compound & space group & system & theory & remark & result \\
\hline
titanium diboride & P6/mmm & vacancy-mediated indium diffusion, on Ti's site, paired with a vacancy of Ti & r2SCAN meta-GGA & - & q_Bader(In) at the transition state 0.99 e; magnetic moment of In at the transition state 0 μB; saddle-point relaxation volume 10.9 Å3; minimum In-B distance at the transition state 2.37 angstrom; minimum In-Ti distance at the transition state 2.63 angstrom \\
pristine InAs (110) facet & - & surface In atom (bonded to 3 As, and to O of the adsorbate; 0.3 Å below the adsorbate-free surface's top heavy atom) beside the adsorbed product of the step MeOH → OMe* + H* (MeOH dissociates at a bond to H), coverage 0.64 per nm² & r2SCAN on r2SCAN+rVV10 geometries & the product may have lower forms & Bader charge on In in the ground state 1.08 e; final-state partial charge on In from Bader analysis, including the charge of the core hole 1.24 e \\
ZrN & Fm-3m & In on Zr's site & r2SCAN meta-GGA & - & In Bader charge 1.64 e; In site moment, m(In) 0 μB; closest In-N contact 2.29 angstrom \\
bare amorphous InGaZnO4 & - & In atom (bonded to O of the surface) of adsorbed InCp (with a ligand detached from its metal), coverage 0.86 per nm² & r2SCAN on r2SCAN+rVV10 geometries & one small patch, and a learned potential made the glass; partly dissociated, with a bond stretched by over 18% & Bader charge on In in the ground state 0.81 e; final-state partial charge on In from Bader analysis, including the charge of the core hole 1.44 e; extra electrons in the adsorbate's Bader volumes with the core hole relative to the ground state (overestimate of charge transfer) 0.31 \\
indium phosphide & - & cadmium–phosphorus complex (CdIn–PIn), charge -1 & r2SCAN meta-GGA & - & Bader atomic charge at a single In site (distance to defect centre: 3.6 Å) 0.82 e; Bader atomic charge at a single P site (distance to defect centre: 3.7 Å) -0.81 e; Bader atomic charge at a single In site (distance to defect centre: 4.0 Å) 0.80 e; Bader atomic charge at a single In site (distance to defect centre: 4.1 Å) 0.83 e; average net Bader charge of 2 phosphorus atoms at a distance of 4.1 Å from the defect centre -0.82 e; average net Bader charge of 2 indium atoms at a distance of 4.7 Å from the defect centre 0.81 e \\
hafnium carbide & Fm3̄m & indium at the carbon position (InC) & r2SCAN meta-GGA & - & In Bader charge -0.49 e; In site moment, m(In) 0 μB; V_rel 18.3 Å3; closest In-Hf contact 2.59 angstrom; closest In-C contact 3.29 angstrom \\
tantalum nitride & P6̄m2 & interstitial indium (Inᵢ) diffusion & r2SCAN meta-GGA & - & indium Bader net charge in the minimum-energy state -0.26 e; magnetic moment of the indium atom in the minimum-energy configuration 0 μB; relaxation volume Ω_rel of the lowest-energy state 38.8 Å3; shortest In-N distance in the lowest-energy state 2.09 angstrom; shortest In-Ta distance in the lowest-energy state 2.36 angstrom \\